[DFT-r2SCAN] SmCo2N2 in I4/mmm, no spin: density = 8.92 g/cm³, states at Fermi level = 0.61 per eV per atom
[DFT-r2SCAN] MgTiB4 in P6/mmm: density = 3.52 g/cm³, energy above competing phases = 24 meV/atom, cohesive energy = 5.82 eV/atom, states at Fermi level = 0.13 per eV per atom
[DFT-r2SCAN] CaNiGa3Ge in I4mm: density = 6.01 g/cm³, energy above competing phases = 75 meV/atom, cohesive energy = 3.61 eV/atom, states at Fermi level = 0.30 per eV per atom
[DFT-r2SCAN] NbReIrGa in F-43m: density = 14.82 g/cm³, cohesive energy = 6.34 eV/atom, states at Fermi level = 0.067 per eV per atom
[DFT-r2SCAN] BaInSn2 in P4/mmm: density = 6.60 g/cm³, energy above competing phases = 192 meV/atom, cohesive energy = 3.10 eV/atom, states at Fermi level = 0.66 per eV per atom
[DFT-r2SCAN] KBa4Zn2Al3Bi in P3m1: density = 4.71 g/cm³, energy above competing phases = 34 meV/atom, cohesive energy = 2.71 eV/atom, states at Fermi level = 0.20 per eV per atom
[r²SCAN+rVV10] KGaSe2 in I4/mcm: density = 4.33 g/cm³, cohesive energy = 3.45 eV/atom
[DFT-r2SCAN] Lu2HgO2Br4 in C2/m: density = 6.89 g/cm³, energy above competing phases = 32 meV/atom, cohesive energy = 4.50 eV/atom